compound; case; functional; remark; Bader charge of Si (ground state) [e]; Bader charge of Si (with the core hole, counting its charge) [e]; range of the initial-state Si 2p3/2 shifts over the like atoms (highest less lowest) [eV]
bare Si(100), with buckled dimers (p(2×2)); "surface Si atom (bonded to 3 Si, and to Al of the adsorbate; 0.1 Å below the adsorbate-free surface's top heavy atom; one of 2 alike) beside reacted AlHMe2 (split into CH4Al (on Si) and CH3 (on Si)), coverage 0.85 per nm²"; r2SCAN on r2SCAN+rVV10 geometries; other products may be lower; -0.28; -1.36; 0.10